Computed values

| Crystal | Space group | Method | Calculated Eg^dir [eV] |
|---|---|---|---|
| VCa₂O₃ | P3̄m1, no. 164 | HSE | 3.16 |